First-principles data

B<sub>2</sub>PSb (R3m), +2% [11-20] uniaxial strain, lateral dimensions fixed by LAK => calculated lowest direct band-gap energy E<sub>dir</sub> 1.219 eV